First-principles data

compound	case	theory	remark	surface energy [J/m²]	observed
hcp zinc	(10-10) facet, thickness t = 9.2 Å	PET-OMAD-S (machine-learned potential)	-	0.70	Zn (P63/mmc): mean surface energy 0.83 J/m² (solid-vapor, at the melting point)
titanium nitride	(0 0 1) facet, thickness t = 10.5 Å	WC	doubtful: it includes the strain energy of another functional's geometry	1.45	-